First-principles data

Crystal  System  Theory  Remark  O 1s core-level binding energy shift relative to the O average in the defect-free film [eV]
amorphous InGaZnO4  O atom (of a hydroxyl; neighbours Zn at 1.91 Å (which has 4 O), Ga at 2.13 Å (5 O), In at 2.31 Å (6 O); H at 0.979 Å; 0.98 Å from the defect) at interstitial H (charge +1; as a hydroxyl; nearest metals Zn at 2.2 Å, In at 2.5 Å, In at 2.6 Å, Ga at 2.6 Å and In at 2.7 Å)  r2SCAN ΔSCF  a learned potential made the glass; without the cell's charged background, about 0.2 eV higher per unit of positive charge  1.96